First-principles data

crystal & case & theory & remark & result \\
\hline
GaN & Cr-for-Ga substitution (Cr_Ga), charge -1, spin 2, about C3v symmetry, nucleus: Ga with 4 N at 1.92 to 1.97 Å, 3.17 Å from the atom with the most spin, mean of 3 alike & HSE06 hybrid DFT & the isotropic part lacks core polarization & principal ⁶⁹Ga hyperfine value (smallest in size) 19.3 MHz; principal ⁶⁹Ga hyperfine value (middle in size) 19.7 MHz; principal ⁶⁹Ga hyperfine value (largest in size) 22.2 MHz \\
InAs (F-43m) with Y on 1.56% of the In sites (2.8×10²⁰ cm⁻³) & periodic array of neutral dopants, at the undoped r2SCAN+rVV10 lattice, no spin-orbit coupling & LAK on r2SCAN geometries & not checked against measurements & mean energy of the Y d level in the conduction band (above the valence band edge) 2.43 eV; bottom of the Y d level in the conduction band (above the valence band edge) 2.23 eV; top of the Y d level in the conduction band (above the valence band edge) 2.60 eV; filling of the Y d level in the conduction band 0.0 %; share on Y of the Y d level in the conduction band 40 % \\